Q: What does DFT (r2SCAN) give for an O atom (bonded to 1 In and 2 Ga; 2.76 Å from the defect) at an O vacancy holding one H (charge -1; as H on metal; the missing O was bonded to 3 In; nearest metals In at 1.6 Å, In at 2.1 Å, In at 2.2 Å, Ga at 2.9 Å and Ga at 3.5 Å) in amorphous InGaZnO$_{4}$ quenched at 3 K/ps (remark: not checked against measurements; a learned potential made the glass; metals trap two of the electrons, and in HSE06 such forms are almost never as stable as charge +1; without the cell's charged background, about 0.2 eV higher per unit of positive charge; with the core hole its sign may differ)?
A: The initial-state O 1s binding energy relative to the average for oxygen in the defect-free film is -0.32 eV and the O 1s BE shift (initial state only, same atom, defective minus pristine) is -0.12 eV.

Q: What does DFT (r2SCAN) give for an O atom (bonded to 3 Ga; 3.48 Å from the defect) at interstitial H (charge +1; as a hydroxyl; nearest metals Ga at 2.5 Å, Ga at 2.6 Å, Ga at 2.9 Å, Ga at 3.0 Å and Ga at 3.3 Å) in amorphous Ga$_{2}$O$_{3}$ (a-Ga$_{2}$O$_{3}$) (remark: not checked against measurements; a learned potential made the glass; without the cell's charged background, about 0.2 eV higher per unit of positive charge; with the core hole its sign may differ)?
A: The initial-state O 1s binding energy relative to the average for oxygen in the defect-free film is 0.82 eV and the O 1s BE shift (initial state only, same atom, defective minus pristine) is 0.10 eV.

Task: estimate the DFT (r2SCAN) result for an O atom (bonded to 3 In; 2.79 Å from the defect) at an O vacancy (charge +2; the missing O was bonded to 3 In and 1 Ga; nearest metals In at 2.2 Å, Ga at 2.2 Å, In at 2.4 Å, In at 2.7 Å and Zn at 3.0 Å) in In-Ga-Zn oxide (amorphous, 4:1:1 metal atomic ratio) (remark: not checked against measurements; a learned potential made the glass; includes a lasting rearrangement of the glass; without the cell's charged background, about 0.2 eV higher per unit of positive charge; with the core hole its sign may differ).
Answer: initial-state O 1s binding energy relative to the average for oxygen in the defect-free film 0.22 eV and O 1s BE shift (initial state only, same atom, defective minus pristine) 0.40 eV

Q: What does DFT (r2SCAN) give for an O atom (bonded to 3 In and 1 Zn; 3.24 Å from the defect) at interstitial H (charge -1; as H on metal; nearest metals In at 1.9 Å, In at 1.9 Å, Ga at 2.8 Å, Ga at 2.9 Å and In at 3.2 Å) in In-Ga-Zn oxide (amorphous, 4:2:3 metal atomic ratio) (remark: not checked against measurements; a learned potential made the glass; usually not the lowest form at this charge; without the cell's charged background, about 0.2 eV higher per unit of positive charge; with the core hole its sign may differ)?
A: The initial-state O 1s binding energy relative to the average for oxygen in the defect-free film is -0.65 eV and the O 1s BE shift (initial state only, same atom, defective minus pristine) is -0.10 eV.

Q: What does DFT (r2SCAN) give for an O atom (bonded to 2 In and 2 Zn; 3.00 Å from the defect) at an O vacancy holding one H (charge -1; as H on metal; the missing O was bonded to 1 Ga and 2 Zn; nearest metals Zn at 2.0 Å, Zn at 2.0 Å, Ga at 2.1 Å, In at 2.6 Å and Ga at 3.3 Å) in In-Ga-Zn oxide (amorphous, 5:1:3 metal atomic ratio) (remark: not checked against measurements; a learned potential made the glass; metals trap two of the electrons, and in HSE06 such forms are almost never as stable as charge +1; without the cell's charged background, about 0.2 eV higher per unit of positive charge; with the core hole its sign may differ)?
A: The initial-state O 1s binding energy relative to the average for oxygen in the defect-free film is -0.09 eV and the O 1s BE shift (initial state only, same atom, defective minus pristine) is 0.07 eV.

Task: estimate the DFT (r2SCAN) result for an O atom (bonded to 3 In; 3.45 Å from the defect) at an O vacancy (charge +2; the missing O was bonded to 4 In; nearest metals In at 2.3 Å, In at 2.4 Å, In at 2.5 Å, In at 2.6 Å and In at 3.6 Å) in amorphous In-Ga-Zn oxide (In:Ga:Zn = 3:1:1) (remark: not checked against measurements; a learned potential made the glass; without the cell's charged background, about 0.2 eV higher per unit of positive charge; with the core hole its sign may differ).
Answer: initial-state O 1s binding energy relative to the average for oxygen in the defect-free film -0.17 eV and O 1s BE shift (initial state only, same atom, defective minus pristine) 0.06 eV

Task: estimate the DFT (r2SCAN) result for an O atom (bonded to 3 In; 3.79 Å from the defect) at an O vacancy (charge +2; the missing O was bonded to 4 In; nearest metals In at 1.8 Å, In at 2.2 Å, In at 2.2 Å, In at 2.8 Å and In at 3.6 Å) in In-Ga-Zn oxide (amorphous, 5:1:6 metal atomic ratio) (remark: not checked against measurements; a learned potential made the glass; includes a lasting rearrangement of the glass; without the cell's charged background, about 0.2 eV higher per unit of positive charge; with the core hole its sign may differ).
Answer: initial-state O 1s binding energy relative to the average for oxygen in the defect-free film -0.28 eV and O 1s BE shift (initial state only, same atom, defective minus pristine) 0.08 eV

Task: estimate the DFT (r2SCAN) result for an O atom (bonded to 1 Ga and 2 Zn; 3.12 Å from the defect) at interstitial H (charge -1; as H on metal; nearest metals Ga at 1.6 Å, Zn at 1.9 Å, Zn at 2.6 Å, Ga at 2.7 Å and Ga at 3.1 Å) in In-Ga-Zn oxide (amorphous, 1:3:6 metal atomic ratio) (remark: not checked against measurements; a learned potential made the glass; usually not the lowest form at this charge; without the cell's charged background, about 0.2 eV higher per unit of positive charge; with the core hole its sign may differ).
Answer: initial-state O 1s binding energy relative to the average for oxygen in the defect-free film -0.40 eV and O 1s BE shift (initial state only, same atom, defective minus pristine) -0.08 eV